Calculated properties

We ran r2SCAN on Mg2CaAs2 (P-3m1) and found that its mean phonon frequency (Ca) is 158 cm-1, its mean phonon frequency (Mg) is 243 cm-1 and its mean phonon frequency (As) is 150 cm-1.